DFT (PBEsol) gives ordered Cs0.5Rb0.5CaAs0.5Sb0.5 in P4mm a mean electronic relative permittivity of 6.259, a long-wavelength refractive index (mean over directions) of 2.502 and a birefringence (extraordinary less ordinary index) of -0.082.

AM05 gives SrCaMgTeO6 in Cm a volume of 12.2 Å³/atom.

DFT-LDA predicts that Mo2GeSi3 in Amm2 has a density of states within about 0.2 eV of the Fermi level of 0.100 states/eV per atom.

DFT (PBEsol) gives Zr2TiNb6 in Fmmm (at 6 GPa) a volume of 17.7 Å³/atom.

DFT (r2SCAN) predicts that BeCdSe2 in Cm (-2.25% biaxial strain in the (010) plane, other dimensions held) (remark: without LO-TO splitting) has a highest zone-center phonon frequency of 530 cm-1.

r²SCAN+SOC gives Ti2Au2InGa3 in Fmmm a density of states within about 0.4 eV of the Fermi level of 0.470 states/eV per atom and an energy of mixing from TiAuIn2 and TiAuGa2 in the P4/mmm structure of 30.46 meV/atom.

LAK predicts that ZrTaSe2Te2 in P3m1 (on the lattice of ZrPtSe2Te2) has a density of states within about 0.2 eV of the Fermi level of 0.523 states/eV per atom.

rVV10 gives SbAlSe3 in R3m a lowest optical phonon at the zone centre (negative if imaginary) of 50.41 cm⁻¹.

PET-OMat-S (machine-learned potential) gives ordered PbSi0.5Ge1.5 in Cm (remark: without LO-TO splitting) a highest zone-center phonon frequency of 341 cm-1.

hybrid DFT (HSE06) gives epsilon-Ti2N in P42/mnm a density of states within about 0.2 eV of the Fermi level of 0.357 states/eV per atom.

rVV10 gives Sc3AsSe3Te3 in R3m a formation energy of -1.09 eV/atom.

DFT (r2SCAN) predicts that Mn9Co2Pt in P-3m1 (remark: doubtful: it includes the strain energy of another functional's geometry) has an energy of mixing from Mn3Co and Mn3Pt in the Pm-3m structure of 190.9 meV/atom.